DFT results

K$_{3}$H$_{2}$F (P$\bar{3}$m1, No. 164) | DFT-PBEsol | VRH shear modulus G: 13.45 GPa | Hill-averaged Young's modulus: 33.02 GPa | C$_{11}$: 37.66 GPa | C$_{12}$: 10.49 GPa | C$_{13}$: 12.59 GPa
Zn$_{2}$CdMgS$_{4}$ (I$\bar{4}$, No. 82) | PET-OMat-S (machine-learned potential) | VRH shear modulus G: 25.12 GPa | Hill-averaged Young's modulus: 66.24 GPa | Γ-point frequency of the computational cell's topmost phonon branch: 329.6 cm⁻¹ | ΔH$_{mix}$ relative to CdZnS$_{2}$ (I$\bar{4}$2d) and MgZnS$_{2}$ (I$\bar{4}$2d): 0.344 meV atom⁻¹ | Poisson's ratio (Voigt–Reuss–Hill average): 0.319 | isotropic aggregate V$_{P}$: 5.061 km s⁻¹
lithium platinate (C2/m, No. 12) | SevenNet-l3i5 (machine-learned potential) | VRH shear modulus G: 42.32 GPa | Hill-averaged Young's modulus: 110.9 GPa | Poisson's ratio (Voigt–Reuss–Hill average): 0.310 | isotropic aggregate V$_{P}$: 4.577 km s⁻¹ | aggregate shear-wave velocity V$_{S}$: 2.403 km s⁻¹ | elastic Debye temperature θ$_{D}$: 375.1 K
PbInIr$_{2}$ (P4/mmm, No. 123) | MACE-MPA-0 (machine-learned potential) | VRH shear modulus G: 13.60 GPa | Hill-averaged Young's modulus: 39.59 GPa | C$_{11}$: 205.1 GPa | C$_{12}$: 99.50 GPa | C$_{13}$: 137.3 GPa | C$_{33}$: 185.5 GPa
GaCoF$_{6}$ (R$\bar{3}$, No. 148) | CHGNet 0.3.0 (machine-learned potential) | VRH shear modulus G: 18.67 GPa | Hill-averaged Young's modulus: 47.07 GPa | C$_{11}$: 48.83 GPa | C$_{12}$: 11.99 GPa | C$_{13}$: 30.18 GPa | C$_{33}$: 74.56 GPa
AlAg$_{4}$ (Immm, No. 71) | EAM (force field) | VRH shear modulus G: 29.95 GPa | Hill-averaged Young's modulus: 81.48 GPa | Poisson's ratio (Voigt–Reuss–Hill average): 0.360 | isotropic aggregate V$_{P}$: 3.903 km s⁻¹ | aggregate shear-wave velocity V$_{S}$: 1.824 km s⁻¹ | elastic Debye temperature θ$_{D}$: 238.2 K
RhAsS (P213) | DFT-PBEsol | VRH shear modulus G: 100.1 GPa | Hill-averaged Young's modulus: 250.2 GPa | C$_{11}$: 348.1 GPa | C$_{12}$: 75.66 GPa | C$_{44}$: 81.35 GPa
RuRh2Ga3 (P4/mmm) | PET-OMat-S (machine-learned potential) | VRH shear modulus G: 78.39 GPa | Hill-averaged Young's modulus: 205.9 GPa | C$_{11}$: 300.2 GPa | C$_{12}$: 126.5 GPa | C$_{13}$: 123.2 GPa | C$_{33}$: 305.6 GPa
CdBeGe$_{2}$P$_{4}$ (I$\bar{4}$, No. 82) | PET-OMAD-S (machine-learned potential) | VRH shear modulus G: 43.11 GPa | Hill-averaged Young's modulus: 109.5 GPa | Γ-point frequency of the computational cell's topmost phonon branch: 540.9 cm⁻¹ | ΔH$_{mix}$ relative to CdGeP$_{2}$ (I$\bar{4}$2d) and BeGeP$_{2}$ (I$\bar{4}$2d): 32.06 meV atom⁻¹ | Poisson's ratio (Voigt–Reuss–Hill average): 0.271 | isotropic aggregate V$_{P}$: 5.754 km s⁻¹
GaIn$_{4}$As$_{3}$Sb$_{2}$ (R3m, No. 160) | DFT-PBEsol | VRH shear modulus G: 22.78 GPa | Hill-averaged Young's modulus: 59.34 GPa | C$_{11}$: 81.64 GPa | C$_{12}$: 36.43 GPa | C$_{13}$: 29.75 GPa | C$_{33}$: 96.22 GPa
InAl$_{2}$AsBi$_{2}$ (P3m1, No. 156) | PET-MAD-S 1.6 (machine-learned potential) | VRH shear modulus G: 24.09 GPa | Hill-averaged Young's modulus: 61.74 GPa | C$_{11}$: 79.06 GPa | C$_{12}$: 30.00 GPa | C$_{13}$: 28.23 GPa | C$_{33}$: 93.38 GPa
Nb$_{2}$TiN$_{3}$ (Cm, No. 8) | PET-OMAD-S (machine-learned potential) | VRH shear modulus G: 182.8 GPa | Hill-averaged Young's modulus: 451.9 GPa | Poisson's ratio (Voigt–Reuss–Hill average): 0.236 | isotropic aggregate V$_{P}$: 8.437 km s⁻¹ | aggregate shear-wave velocity V$_{S}$: 4.960 km s⁻¹ | elastic Debye temperature θ$_{D}$: 753.1 K
AgCu (P$\bar{6}$m2, No. 187) | EAM (force field) | VRH shear modulus G: 33.20 GPa | Hill-averaged Young's modulus: 90.75 GPa | C$_{11}$: 160.8 GPa | C$_{12}$: 100.9 GPa | C$_{13}$: 80.23 GPa | C$_{33}$: 175.6 GPa
In$_{5}$Mg$_{3}$Ir$_{4}$ (P$\bar{4}$3m, No. 215) | PET-OMat-S (machine-learned potential) | VRH shear modulus G: 22.16 GPa | Hill-averaged Young's modulus: 61.53 GPa | C$_{11}$: 126.4 GPa | C$_{12}$: 74.84 GPa | C$_{44}$: 20.02 GPa | Poisson's ratio (Voigt–Reuss–Hill average): 0.389
CdHgSeTe (I2$_{1}$2$_{1}$2$_{1}$, No. 24) | PET-OMAD-S (machine-learned potential) | VRH shear modulus G: 12.78 GPa | Hill-averaged Young's modulus: 35.01 GPa | Poisson's ratio (Voigt–Reuss–Hill average): 0.369 | isotropic aggregate V$_{P}$: 2.998 km s⁻¹ | aggregate shear-wave velocity V$_{S}$: 1.364 km s⁻¹ | elastic Debye temperature θ$_{D}$: 145.1 K
Mo$_{6}$NbV (Amm2, No. 38) | PET-OMAD-S (machine-learned potential) | VRH shear modulus G: 82.51 GPa | Hill-averaged Young's modulus: 221.7 GPa | Poisson's ratio (Voigt–Reuss–Hill average): 0.344 | isotropic aggregate V$_{P}$: 5.949 km s⁻¹ | aggregate shear-wave velocity V$_{S}$: 2.904 km s⁻¹ | elastic Debye temperature θ$_{D}$: 391.5 K